Calculated properties

We ran DFT (LDA) on the tin titanium selenide SnTi3Se8 (P-4) and found that its CBM effective mass is 0.44 m0.

When RbSrBr2I (P4/mmm) is calculated with MS2, the CBM effective mass is 0.41 m0.

When ordered AlAs0.5Sb0.5 (P-4m2) is calculated with PBE+D3, the CBM effective mass is 0.15 m0.

We ran LAK on the yttrium aluminum nitride YAlN2 (P4/mmm) and found that its CBM effective mass is 0.13 m0.

When In3B4N7 (Cm) (at 2 GPa) is calculated with LAK, the CBM effective mass is 0.49 m0.

We ran optB88-vdW on ordered Zr0.25Hf0.75O2 (P-4m2) (lattice parameters set to ZrTi3O8 values) and found that its CBM effective mass is 0.57 m0.

When ferroelectric orthorhombic hafnia (at 5 GPa) is calculated with DFT (PBEsol), the CBM effective mass is 1.69 m0.

We ran SCAN on cubic perovskite cesium cadmium bromide (Pm-3m) (lattice parameters set to CsGeBr3 values) and found that its CBM effective mass is 0.19 m0.

We ran GLLB-SC on ordered Sn0.2Ge0.1Si0.7 (Cm) ((010) plane strained biaxially by +1%) and found that its CBM effective mass is 0.27 m0.

We ran DFT (LDA) on magnesium metasilicate (Pbcn) ((010) plane strained biaxially by -1.5%) and found that its CBM effective mass is 0.44 m0.

When BaAl2TiO6 (P4/mmm) is calculated with DFT (PBEsol), the CBM effective mass is 0.93 m0.

When Na3VAs2Cl2 (Fmm2) (at 1 GPa) is calculated with vdW-DF-cx (remark: doubtful), the CBM effective mass is 2.65 m0.